Simulation summary

With SevenNet-l3i5 (machine-learned potential), we obtain for Mg4SnGeO4Se4 (Cm) (remark: doubtful: the cell and its end members may not have kept one structure) a ΔH_mix relative to Mg2GeO2Se2 (Cm) and Mg2SnO2Se2 (Cm) of -15.87 meV per atom.